Computed values

Task: estimate the DFT (r2SCAN) result for AlAu2Ca (P63/mmc) (remark: metallic, and in good metals electrons carry most of the heat).
Answer: electronic thermal conductivity LσT at 300 K (Wiedemann–Franz) 51 W/mK, K/G 1.86, longitudinal sound velocity vL 3.52 km/s, transverse sound velocity 1.97 km/s, mean sound speed 2.19 km/s, θD 238 K and minimum lattice contribution to the thermal conductivity 0.55 W/mK

Task: estimate the DFT (r2SCAN) result for WZr2Si2 (P4/mbm) (remark: metallic, and in good metals electrons carry most of the heat).
Answer: electronic thermal conductivity LσT at 300 K (Wiedemann–Franz) 16 W/mK, K/G 1.54, longitudinal sound velocity vL 6.40 km/s, transverse sound velocity 3.77 km/s, mean sound speed 4.18 km/s, θD 484 K and minimum lattice contribution to the thermal conductivity 1.2 W/mK

Task: estimate the DFT (r2SCAN) result for SnPdRh (Pnma) (remark: metallic, and in good metals electrons carry most of the heat).
Answer: electronic thermal conductivity LσT at 300 K (Wiedemann–Franz) 26 W/mK, K/G 3.91, longitudinal sound velocity vL 4.50 km/s, transverse sound velocity 1.96 km/s, mean sound speed 2.22 km/s, θD 261 K and minimum lattice contribution to the thermal conductivity 0.73 W/mK

Q: What does DFT (r2SCAN) give for Al3RuCo2 (P4/mmm) (remark: metallic, and in good metals electrons carry most of the heat)?
A: The electronic thermal conductivity LσT at 300 K (Wiedemann–Franz) is 110 W/mK, the K/G is 1.44, the longitudinal sound velocity vL is 7.19 km/s, the transverse sound velocity is 4.32 km/s, the mean sound speed is 4.78 km/s, the θD is 620 K and the minimum lattice contribution to the thermal conductivity is 1.7 W/mK.